First-principles data

With r²SCAN, we obtain for ZrPt9Al2 [P4/mmm] a ⟨V_Bader⟩(Zr) of 11.2 Å^3, a ⟨V_Bader⟩(Pt) of 17.9 Å^3 and a ⟨V_Bader⟩(Al) of 5.4 Å^3.
With r2SCAN+U, we obtain for LiVMoO4Cl [P21/m] a ⟨V_Bader⟩(Li) of 3.3 Å^3, a ⟨V_Bader⟩(V) of 10.0 Å^3, a ⟨V_Bader⟩(Mo) of 11.1 Å^3, a ⟨V_Bader⟩(O) of 16.6 Å^3 and a ⟨V_Bader⟩(Cl) of 29.4 Å^3.
With r²SCAN, we obtain for NdTaO4 [P2/c] a ⟨V_Bader⟩(Nd) of 15.7 Å^3, a ⟨V_Bader⟩(Ta) of 9.6 Å^3 and a ⟨V_Bader⟩(O) of 13.6 Å^3.
Calculations on C9H14N2O4Pt [P-1] with r2SCAN+rVV10 yield a ⟨V_Bader⟩(N) of 9.2 Å^3, a ⟨V_Bader⟩(H) of 5.7 Å^3, a ⟨V_Bader⟩(Pt) of 20.8 Å^3, a ⟨V_Bader⟩(C) of 6.9 Å^3 and a ⟨V_Bader⟩(O) of 16.1 Å^3.
With r2SCAN+rVV10, we obtain for Zr2Te3 [R-3] a ⟨V_Bader⟩(Zr) of 15.8 Å^3 and a ⟨V_Bader⟩(Te) of 36.7 Å^3.
With r²SCAN, we obtain for Ca4Zn3Ga [R-3m] a ⟨V_Bader⟩(Ca) of 15.3 Å^3, a ⟨V_Bader⟩(Zn) of 32.5 Å^3 and a ⟨V_Bader⟩(Ga) of 36.3 Å^3.
With r²SCAN, we obtain for MgRuGa5 [P4/mmm] a ⟨V_Bader⟩(Mg) of 5.6 Å^3, a ⟨V_Bader⟩(Ru) of 20.5 Å^3 and a ⟨V_Bader⟩(Ga) of 18.4 Å^3.
With r²SCAN, we obtain for Dy5Au2Bi [I4/mcm] a ⟨V_Bader⟩(Dy) of 20.5 Å^3, a ⟨V_Bader⟩(Au) of 33.7 Å^3 and a ⟨V_Bader⟩(Bi) of 42.7 Å^3.
With r²SCAN, we obtain for PdPt2Zn [Cmmm] a ⟨V_Bader⟩(Pd) of 13.9 Å^3, a ⟨V_Bader⟩(Pt) of 17.2 Å^3 and a ⟨V_Bader⟩(Zn) of 10.3 Å^3.
Calculations on V12NiSi3 [Pmmm] with r²SCAN yield a ⟨V_Bader⟩(V) of 11.2 Å^3, a ⟨V_Bader⟩(Ni) of 15.8 Å^3 and a ⟨V_Bader⟩(Si) of 17.5 Å^3.
With r2SCAN+U, we obtain for Sr2CeTaO6 [P21/c] a ⟨V_Bader⟩(Sr) of 16.8 Å^3, a ⟨V_Bader⟩(Ce) of 17.4 Å^3, a ⟨V_Bader⟩(Ta) of 9.0 Å^3 and a ⟨V_Bader⟩(O) of 14.8 Å^3.
Calculations on MnTi2O4 [I41/a] with r2SCAN+U yield a ⟨V_Bader⟩(Mn) of 12.1 Å^3, a ⟨V_Bader⟩(Ti) of 8.2 Å^3 and a ⟨V_Bader⟩(O) of 13.3 Å^3.
With r2SCAN+U+rVV10, we obtain for RbCrSn2Cl8 [P-1] a ⟨V_Bader⟩(Rb) of 28.4 Å^3, a ⟨V_Bader⟩(Cr) of 9.1 Å^3, a ⟨V_Bader⟩(Sn) of 23.7 Å^3 and a ⟨V_Bader⟩(Cl) of 30.7 Å^3.
Calculations on LaRh3In2 [P6/mmm] with r²SCAN yield a ⟨V_Bader⟩(La) of 23.5 Å^3, a ⟨V_Bader⟩(Rh) of 20.0 Å^3 and a ⟨V_Bader⟩(In) of 20.4 Å^3.
With r2SCAN+rVV10, we obtain for La3CoSb [Pm-3m] a ⟨V_Bader⟩(La) of 25.6 Å^3, a ⟨V_Bader⟩(Co) of 18.8 Å^3 and a ⟨V_Bader⟩(Sb) of 48.2 Å^3.
With r²SCAN, we obtain for Sr4CaB3N6 [Im-3m] a ⟨V_Bader⟩(Sr) of 18.2 Å^3, a ⟨V_Bader⟩(Ca) of 11.4 Å^3, a ⟨V_Bader⟩(B) of 4.0 Å^3 and a ⟨V_Bader⟩(N) of 20.5 Å^3.